* reaction Cu(hfac)(cod)(g) + 4/3 (CH3)3CNH2(g) → Cu(s) + 11/8 cyclo[CHCHCHCHCHCHCHCH](g) + 4/3 CH3C(CH2)CH3(g) + 2 CO(g) + 2/3 N2(g) + 6 HF(g), cod: 1,5-cyclooctadiene, hfac: hexafluoroacetylacetonate: ωB97M(2) with measured sublimation enthalpies (remark: the same calculation in ωB97M-V missed its lab check) reaction enthalpy at 298 K 2.85 eV
* reaction WCl$_5$(g) + 5/4 N$_2$H$_4$(g) → W(s) + 5/4 N$_2$(g) + 5 HCl(g), per W atom deposited: ωB97M-V with measured sublimation enthalpies (remark: this method missed its lab check) reaction enthalpy at 298 K -1.22 eV
* reaction Ni(Me-amd)2(g) + 8 H2O(g) → Ni(s) + 4 CO2(g) + 4 HCN(g) + 15 H2(g), Me-amd: N,N'-dimethylacetamidinate: ωB97M(2) with measured sublimation enthalpies (remark: the same calculation in ωB97M-V missed its lab check) reaction enthalpy at 298 K 8.50 eV
* reaction IrCp(CO)2(g) + 5/2 NH3(g) → Ir(s) + 5/2 C2H4(g) + 2 CO(g) + 5/4 H2(g) + 5/4 N2(g): CCSD(T) with measured sublimation enthalpies reaction enthalpy at 298 K 2.10 eV
* the reaction Mo(CO)6(g) + 2 SiH3N(CH3)2(g) → MoSi2(s) + 2 CH3NCH2(g) + 6 CO(g) + 4 H2(g): CCSD(T) with measured sublimation enthalpies and rev-vdW-DF2's formation energy of the solid reaction enthalpy at 298 K 3.32 eV